Calculated properties

Q: What does PBEsol on HSE06 geometries give for the (S_{C}–F_{i}) defect complex in 4H-CSi (4H polytype, charge 0, spin 1/2, on the hexagonal site of C, about Cs symmetry, nucleus: S with 4 Si at 2.16 to 2.25 Å and 1 F at 2.26 Å, part of the defect, 2.16 Å from the atom with the most spin) (remark: probably depends on the cell's size; a mean over unlike nuclei or directions)?
A: The ³³S nuclear quadrupole coupling constant is 4.74 MHz and the site spin magnetisation (Voronoi-cell integration) is 0.025 electrons.

Task: estimate the DD-PBE0 on HSE06 geometries result for the (Au_{Si}–S_{Si}) defect complex in diamond cubic Si (charge 0, spin 1/2, about Cs symmetry, nucleus: S with 3 Si at 2.31 Å and 1 Au at 2.77 Å, part of the defect, 2.77 Å from the atom with the most spin).
Answer: ³³S nuclear quadrupole coupling constant 20.8 MHz and site spin magnetisation (Voronoi-cell integration) 0.011 electrons

Task: estimate the PBEsol on HSE06 geometries result for the (Al_{C}–S_{C}) defect complex in cubic C (space group Fd-3m, no. 227) (charge 0, spin 1/2, about Cs symmetry, nucleus: S with 3 C at 1.71 to 1.72 Å and 1 Al at 2.01 Å, part of the defect and with the most spin).
Answer: ³³S nuclear quadrupole coupling constant 32.6 MHz and site spin magnetisation (Voronoi-cell integration) 0.285 electrons